DFT results

Na2SrSe2 (P-3m1) by r2SCAN+rVV10 -> highest vibration at Γ, without the longitudinal shift 198 cm⁻¹, scattering efficiency of the strongest Raman line above 50 cm⁻¹ 33.4 10⁻⁹ per cm and steradian, scattering efficiency of all the Raman lines above 50 cm⁻¹, longitudinal ones aside 101.7 10⁻⁹ per cm and steradian, share of the strongest Raman line in the spectrum's area 33 %
KCuTe$_{2}$ (P4/nmm) by r2SCAN+rVV10 -> energy above competing phases 12 meV/atom